Simulation summary

crystal	symmetry	method	density [g/cm^3]	cohesive energy [eV per atom]	density of states at the Fermi level [per eV per atom]
MgRu	P4/mmm	r2SCAN	6.63	3.84	0.617